According to DFT (r2SCAN), Na at the Ga position in β-Ga2O3 (C2/m) (on the Ga site with 6 O neighbours at a mean 2.00 Å, net spin 1 μB at charge +1 and 0 μB at charge 0) (remark: the spin is unsure; from an extrapolated curve; such values missed their lab check) has a lattice relaxation energy in charge state +1, starting from the relaxed structure of charge state 0 of 0.50 eV and a S (q = +1, from the q = 0 geometry) of 11.
At the HISS level, Bi on Si's site next to interstitial Si in diamond cubic Si (Fd-3m) (net spin 0 μB at charge +1 and 1 μB at charge 0, in a metastable form at charge 0) (remark: such values missed their lab check) shows a lattice relaxation energy in charge state +1, starting from the relaxed structure of charge state 0 of 0.08 eV, a S (q = +1, from the q = 0 geometry) of 3.8, an effective phonon energy ħΩ in charge state +1, along the +1/0 configuration coordinate of 21 meV, a lattice relaxation energy in charge state 0, starting from the relaxed structure of charge state +1 of 0.07 eV, a S (q = 0, from the q = +1 geometry) of 3.6 and an effective phonon energy ħΩ in charge state 0, along the +1/0 configuration coordinate of 20 meV.
According to DFT (r2SCAN), Pt at the Al position in alpha-Al2O3 (net spin 0 μB at charge +1 and 1 μB at charge 0) (remark: such values missed their lab check) has a lattice relaxation energy in charge state +1, starting from the relaxed structure of charge state 0 of 1.50 eV, a S (q = +1, from the q = 0 geometry) of 21, an effective phonon energy ħΩ in charge state +1, along the +1/0 configuration coordinate of 63 meV, a lattice relaxation energy in charge state 0, starting from the relaxed structure of charge state +1 of 1.57 eV, a S (q = 0, from the q = +1 geometry) of 24 and an effective phonon energy ħΩ in charge state 0, along the +1/0 configuration coordinate of 58 meV.
At the HISS level, a N–H defect pair (N_{O}–H_{i}) in ZnO (net spin 1 μB at charge +1 and 0 μB at charge 0, in a metastable form at charge +1) (remark: such values missed their lab check) shows a lattice relaxation energy in charge state +1, starting from the relaxed structure of charge state 0 of 1.04 eV and a lattice relaxation energy in charge state 0, starting from the relaxed structure of charge state +1 of 1.49 eV.
At the hybrid DFT (HSE06) level, P on Ga's site in zinc-blende GaP (F-43m) (net spin 0 μB at charge +2 and 1 μB at charge +1) (remark: such values missed their lab check) shows a lattice relaxation energy in charge state +2, starting from the relaxed structure of charge state +1 of 0.51 eV, a S (q = +2, from the q = +1 geometry) of 18, an effective phonon energy ħΩ in charge state +2, along the +2/+1 configuration coordinate of 27 meV, a lattice relaxation energy in charge state +1, starting from the relaxed structure of charge state +2 of 0.30 eV, a S (q = +1, from the q = +2 geometry) of 15 and an effective phonon energy ħΩ in charge state +1, along the +2/+1 configuration coordinate of 19 meV.
According to DD-r2SCAN, an Al–H defect pair (Al_{Si}–H_{i}) in beta-Si3N4 (P63/m) (net spin 0 μB at charge 0 and 1 μB at charge -1, in a metastable form at charge 0) (remark: a lower electronic state was found; one charge is never the lowest (negative U); from an extrapolated curve; such values missed their lab check) has a lattice relaxation energy in charge state -1, starting from the relaxed structure of charge state 0 of 2.37 eV.
According to hybrid DFT (HSE06), C on N's site next to a vacancy of Al in wurtzite AlN (P63mc) (net spin 1 μB at charge -1 and 0 μB at charge -2) (remark: one charge is never the lowest (negative U); such values missed their lab check) has a lattice relaxation energy in charge state -1, starting from the relaxed structure of charge state -2 of 0.60 eV, a S (q = -1, from the q = -2 geometry) of 9.2, an effective phonon energy ħΩ in charge state -1, along the -1/-2 configuration coordinate of 54 meV, a lattice relaxation energy in charge state -2, starting from the relaxed structure of charge state -1 of 0.70 eV, a S (q = -2, from the q = -1 geometry) of 10 and an effective phonon energy ħΩ in charge state -2, along the -1/-2 configuration coordinate of 58 meV.
According to DFT (r2SCAN), Ni on Mg's site in MgO (Fm-3m) (net spin 2 μB at charge 0 and 1 μB at charge -1) (remark: from an extrapolated curve; such values missed their lab check) has a lattice relaxation energy in charge state -1, starting from the relaxed structure of charge state 0 of 1.32 eV and a S (q = -1, from the q = 0 geometry) of 19.
At the HISS level, a vacant Zn site in ZnSe (net spin 1 μB at charge +1 and 0 μB at charge 0) (remark: the same atoms are lower as another defect; from an extrapolated curve; such values missed their lab check) shows a lattice relaxation energy in charge state +1, starting from the relaxed structure of charge state 0 of 0.34 eV and a S (q = +1, from the q = 0 geometry) of 25.
At the hybrid DFT (HSE06) level, a vacancy of Si in ZrSiO4 (I41/amd) (net spin 1 μB at charge -3 and 0 μB at charge -4) (remark: one charge is never the lowest (negative U); such values missed their lab check) shows a lattice relaxation energy in charge state -3, starting from the relaxed structure of charge state -4 of 1.49 eV, a S (q = -3, from the q = -4 geometry) of 39, an effective phonon energy ħΩ in charge state -3, along the -3/-4 configuration coordinate of 33 meV, a lattice relaxation energy in charge state -4, starting from the relaxed structure of charge state -3 of 1.71 eV, a S (q = -4, from the q = -3 geometry) of 44 and an effective phonon energy ħΩ in charge state -4, along the -3/-4 configuration coordinate of 34 meV.
At the DD-RSH-CAM level, Se at the Ge position in zinc-blende GeSi (remark: unreliable, as a larger cell changes the relaxation energy greatly) shows a reorganization energy for electron capture by the q = +2 defect of 0.08 eV.
At the HISS level, an Y–H defect pair (Y_{Hf}–H_{i}) in monoclinic HfO2 (net spin 0 μB at charge 0 and 1 μB at charge -1) (remark: one charge is never the lowest (negative U); such values missed their lab check) shows a lattice relaxation energy in charge state 0, starting from the relaxed structure of charge state -1 of 1.14 eV, a S (q = 0, from the q = -1 geometry) of 29, an effective phonon energy ħΩ in charge state 0, along the 0/-1 configuration coordinate of 34 meV and an effective phonon energy ħΩ in charge state -1, along the 0/-1 configuration coordinate of 31 meV.